Simulation summary

compound, symmetry, case, functional, remark, result
VTeSe, -, "2D sheet, 2L, θ = 180°, Se atop V", vdW-DF, doubtful, work function 4.81 eV
Cs2CdPbF6, Fm-3m, "(1,1) superlattice", PET-MAD-S 1.6 (machine-learned potential), -, bulk modulus 52 GPa